Crystal; Case; Theory; Remark; Result
N + Os system (two neutral atoms in free space); lowest electronic state found, classical scattering by the repulsive part of the potential, Os striking N at rest, by laboratory energy; scalar-relativistic r²SCAN; not checked against measurements; "stopping cross section due to elastic nuclear collisions at 1458 eV 485 eV Å²; stopping cross section due to elastic nuclear collisions at 4374 eV 928 eV Å²; stopping cross section due to elastic nuclear collisions at 14581 eV 1620 eV Å²; stopping cross section due to elastic nuclear collisions at 43743 eV 2330 eV Å²"
H + S system (two neutral atoms in free space); lowest electronic state found, classical scattering by the repulsive part of the potential, S striking H at rest, by laboratory energy; scalar-relativistic r²SCAN; not checked against measurements; "stopping cross section due to elastic nuclear collisions at 3281 eV 143 eV Å²; stopping cross section due to elastic nuclear collisions at 9842 eV 166 eV Å²; stopping cross section due to elastic nuclear collisions at 32806 eV 152 eV Å²; stopping cross section due to elastic nuclear collisions at 98417 eV 117 eV Å²"
Fe + Br system (two neutral atoms in free space); lowest electronic state found, classical scattering by the repulsive part of the potential, Fe striking Br at rest, by laboratory energy; scalar-relativistic r²SCAN; not checked against measurements; "stopping cross section due to elastic nuclear collisions at 170 eV 308 eV Å²; stopping cross section due to elastic nuclear collisions at 510 eV 581 eV Å²; stopping cross section due to elastic nuclear collisions at 1699 eV 1040 eV Å²; stopping cross section due to elastic nuclear collisions at 5097 eV 1570 eV Å²"
Si + Hf system (two neutral atoms in free space); lowest electronic state found, classical scattering by the repulsive part of the potential, Si striking Hf at rest, by laboratory energy; scalar-relativistic r²SCAN; not checked against measurements; "stopping cross section due to elastic nuclear collisions at 116 eV 107 eV Å²; stopping cross section due to elastic nuclear collisions at 347 eV 195 eV Å²; stopping cross section due to elastic nuclear collisions at 1157 eV 334 eV Å²; stopping cross section due to elastic nuclear collisions at 3472 eV 510 eV Å²"
an isolated pair of neutral Ca and Sn atoms; lowest electronic state found, classical scattering by the repulsive part of the potential, Sn striking Ca at rest, by laboratory energy; scalar-relativistic r²SCAN; not checked against measurements; "stopping cross section due to elastic nuclear collisions at 396 eV 701 eV Å²; stopping cross section due to elastic nuclear collisions at 1189 eV 1240 eV Å²; stopping cross section due to elastic nuclear collisions at 3962 eV 2120 eV Å²; stopping cross section due to elastic nuclear collisions at 11886 eV 3170 eV Å²"
K + Sc system (two neutral atoms in free space); lowest electronic state found, classical scattering by the repulsive part of the potential, Sc striking K at rest, by laboratory energy; scalar-relativistic r²SCAN; not checked against measurements; "stopping cross section due to elastic nuclear collisions at 215 eV 384 eV Å²; stopping cross section due to elastic nuclear collisions at 645 eV 641 eV Å²; stopping cross section due to elastic nuclear collisions at 2150 eV 1020 eV Å²; stopping cross section due to elastic nuclear collisions at 6449 eV 1370 eV Å²"
He + Al system (two neutral atoms in free space); lowest electronic state found, classical scattering by the repulsive part of the potential, He striking Al at rest, by laboratory energy; scalar-relativistic r²SCAN; not checked against measurements; "stopping cross section due to elastic nuclear collisions at 115 eV 28.7 eV Å²; stopping cross section due to elastic nuclear collisions at 345 eV 34.9 eV Å²; stopping cross section due to elastic nuclear collisions at 1148 eV 34.4 eV Å²; stopping cross section due to elastic nuclear collisions at 3445 eV 29.5 eV Å²"
S + K system (two neutral atoms in free space); lowest electronic state found, classical scattering by the repulsive part of the potential, K striking S at rest, by laboratory energy; scalar-relativistic r²SCAN; not checked against measurements; "stopping cross section due to elastic nuclear collisions at 222 eV 373 eV Å²; stopping cross section due to elastic nuclear collisions at 666 eV 647 eV Å²; stopping cross section due to elastic nuclear collisions at 2220 eV 933 eV Å²; stopping cross section due to elastic nuclear collisions at 6659 eV 1210 eV Å²"
Mg + Sn system (two neutral atoms in free space); lowest electronic state found, classical scattering by the repulsive part of the potential, Mg striking Sn at rest, by laboratory energy; scalar-relativistic r²SCAN; not checked against measurements; "stopping cross section due to elastic nuclear collisions at 120 eV 128 eV Å²; stopping cross section due to elastic nuclear collisions at 361 eV 231 eV Å²; stopping cross section due to elastic nuclear collisions at 1205 eV 380 eV Å²; stopping cross section due to elastic nuclear collisions at 3614 eV 540 eV Å²"
F + Cr system (two neutral atoms in free space); lowest electronic state found, classical scattering by the repulsive part of the potential, Cr striking F at rest, by laboratory energy; scalar-relativistic r²SCAN; not checked against measurements; "stopping cross section due to elastic nuclear collisions at 374 eV 320 eV Å²; stopping cross section due to elastic nuclear collisions at 1121 eV 545 eV Å²; stopping cross section due to elastic nuclear collisions at 3737 eV 905 eV Å²; stopping cross section due to elastic nuclear collisions at 11211 eV 1170 eV Å²"
Al + Sb system (two neutral atoms in free space); lowest electronic state found, classical scattering by the repulsive part of the potential, Al striking Sb at rest, by laboratory energy; scalar-relativistic r²SCAN; not checked against measurements; "stopping cross section due to elastic nuclear collisions at 122 eV 140 eV Å²; stopping cross section due to elastic nuclear collisions at 366 eV 254 eV Å²; stopping cross section due to elastic nuclear collisions at 1222 eV 434 eV Å²"
Si + Pd system (two neutral atoms in free space); lowest electronic state found, classical scattering by the repulsive part of the potential, Pd striking Si at rest, by laboratory energy; scalar-relativistic r²SCAN; not checked against measurements; "stopping cross section due to elastic nuclear collisions at 479 eV 568 eV Å²; stopping cross section due to elastic nuclear collisions at 1437 eV 1080 eV Å²; stopping cross section due to elastic nuclear collisions at 4789 eV 1820 eV Å²; stopping cross section due to elastic nuclear collisions at 14368 eV 2620 eV Å²"
O + Ni system (two neutral atoms in free space); lowest electronic state found, classical scattering by the repulsive part of the potential, O striking Ni at rest, by laboratory energy; scalar-relativistic r²SCAN; not checked against measurements; "stopping cross section due to elastic nuclear collisions at 127 eV 87.3 eV Å²; stopping cross section due to elastic nuclear collisions at 382 eV 152 eV Å²; stopping cross section due to elastic nuclear collisions at 1273 eV 255 eV Å²; stopping cross section due to elastic nuclear collisions at 3818 eV 339 eV Å²"
Fe + Y system (two neutral atoms in free space); lowest electronic state found, classical scattering by the repulsive part of the potential, Y striking Fe at rest, by laboratory energy; scalar-relativistic r²SCAN; not checked against measurements; "stopping cross section due to elastic nuclear collisions at 259 eV 437 eV Å²; stopping cross section due to elastic nuclear collisions at 778 eV 858 eV Å²; stopping cross section due to elastic nuclear collisions at 2592 eV 1640 eV Å²; stopping cross section due to elastic nuclear collisions at 7776 eV 2530 eV Å²"
Br + Cd system (two neutral atoms in free space); lowest electronic state found, classical scattering by the repulsive part of the potential, Br striking Cd at rest, by laboratory energy; scalar-relativistic r²SCAN; not checked against measurements; "stopping cross section due to elastic nuclear collisions at 171 eV 392 eV Å²; stopping cross section due to elastic nuclear collisions at 513 eV 754 eV Å²; stopping cross section due to elastic nuclear collisions at 1711 eV 1420 eV Å²; stopping cross section due to elastic nuclear collisions at 5132 eV 2210 eV Å²"
Na + Re system (two neutral atoms in free space); lowest electronic state found, classical scattering by the repulsive part of the potential, Na striking Re at rest, by laboratory energy; scalar-relativistic r²SCAN; not checked against measurements; "stopping cross section due to elastic nuclear collisions at 112 eV 79.8 eV Å²; stopping cross section due to elastic nuclear collisions at 337 eV 141 eV Å²; stopping cross section due to elastic nuclear collisions at 1123 eV 242 eV Å²; stopping cross section due to elastic nuclear collisions at 3370 eV 365 eV Å²"